{"formula": "vacancy on the Si sublattice near the nitrided SiO2/4H-SiC interface on the polar faces", "case": "4H-SiC (0001) Si-face/SiO2 after nitridation, interface 1, 3.2 Å into the 4H-SiC", "xc": "HISS", "remark": "one site in one model; one charge is only metastable; the same calculation in HSE06 missed its lab check", "E(-3/-4) − EV in terms of the 4H-SiC valence band edge [eV]": 3.72}
{"formula": "substitutional carbon defect (C_Si) near the Al2O3-on-SiC interface (4H polytype, (0001) plane)", "case": "interface 2: Al2O3 on C-face 4H-SiC(000-1), depth in SiC: 0.6 Å, nearest neighbors of site: 4 C", "xc": "HSE", "remark": "one site in one model; includes a wider rearrangement of the stack; this method missed its lab check", "E(+2/+1) − EV in terms of the 4H-SiC valence band edge [eV]": 1.56, "(+2/+1) level below EC of 4H-SiC [eV]": 1.58, "Et − Ev (+2/+1), a-Al2O3 [eV]": 4.02, "(+2/+1) charge transition level below the CBM of amorphous Al2O3 [eV]": 1.42, "E(+1/-1) − EV in terms of the 4H-SiC valence band edge [eV]": 1.57, "(+1/-1) level below EC of 4H-SiC [eV]": 1.57}